With hybrid DFT (HSE06), we obtain for ZnAu$_{2}$(CN)$_{8}$·8H$_{2}$O [#2] a calculated least direct gap of 5.56 eV, a calculated band gap with spin-orbit coupling of 5.56 eV and a calculated least direct gap with spin-orbit coupling of 5.57 eV.
With DFT (r2SCAN), we obtain for PdInGa$_{2}$ [#63] an absorption of a small sphere in water (400 to 700 nm) of 9.2 μm²/μm³ and an absorption of a small sphere in water (700 to 1350 nm) of 2.8 μm²/μm³.
With r2SCAN+rVV10, we obtain for BaSr$_{2}$AsN [#123] a nearest neighbours (Sr–N) of 2.55 Å, a nearest neighbours (Ba–N) of 2.67 Å and a nearest neighbours (Ba–As) of 3.61 Å.
With hybrid DFT (HSE06), we obtain for CsHgAsO$_{4}$ [#2] a calculated least direct gap of 3.66 eV, a calculated band gap with spin-orbit coupling of 3.48 eV and a calculated least direct gap with spin-orbit coupling of 3.64 eV.
Calculations on CsRbRe2O8 [R-3m] with DFT (r2SCAN) yield an energy of formation of -2.0 eV per atom.
Calculations on Sn6Se5S [C2/m] with r2SCAN+rVV10 yield an absorption of a small sphere in water (400 to 700 nm) of 8.3 μm²/μm³ and an absorption of a small sphere in water (700 to 1350 nm) of 2.2 μm²/μm³.
Calculations on Ba2GeF8 [C2/m] with DFT (r2SCAN) yield an electrons per atom (filled shells, Ba 5p) of 5.9, a band centre from the valence band top (filled shells, Ba 5p) of -8.50 eV, an electrons per atom (filled shells, Ge 4s) of 0.5, a band centre from the valence band top (filled shells, Ge 4s) of -6.64 eV, an electrons per atom (filled shells, Ge 4p) of 0.7 and a band centre from the valence band top (filled shells, Ge 4p) of -4.05 eV.
Calculations on Ca$_{6}$Ag$_{2}$Al [#69] with DFT (r2SCAN) yield an absorption of a small sphere in water (400 to 700 nm) of 54 μm²/μm³ and an absorption of a small sphere in water (700 to 1350 nm) of 5.4 μm²/μm³.
Calculations on Cs4ZnP2 [R-3m] with r2SCAN+rVV10 yield an electrons per atom (filled shells, Cs 5p) of 6.0, a band centre from the valence band top (filled shells, Cs 5p) of -9.54 eV, an electrons per atom (filled shells, Zn 3d) of 9.9, a band centre from the valence band top (filled shells, Zn 3d) of -6.71 eV, an electrons per atom (filled shells, P 3p) of 4.7 and a band centre from the valence band top (filled shells, P 3p) of -0.87 eV.
Calculations on MgTi$_{3}$Pd$_{12}$ [#123] with DFT (r2SCAN) yield a plasma frequency of 3.09 eV, a rms Fermi velocity of 3.37 ×10⁵ m/s, a resistivity times mean free path of 20.4 ×10⁻¹⁶ Ω m², a lowest plasma frequency of 2.27 eV, a highest plasma frequency of 3.43 eV and a resistivity times mean free path along best axis of 17.6 ×10⁻¹⁶ Ω m².
Calculations on Bi$_{2}$AlSe$_{2}$BrCl$_{4}$ [#2] with r2SCAN shifted to the HSE06 gap with spin–orbit coupling yield a refractive index at long wavelengths of 2.58, an electronic permittivity of 6.66, a refractive index at 589 nm of 3.07, a birefringence at long wavelengths of 0.379, a birefringence at 589 nm of 0.920 and an onset of direct absorption at 1 per μm of 1.66 eV.
Calculations on InGaSe3 [P21/m] with r2SCAN+rVV10 yield an energy of formation of -0.6 eV per atom.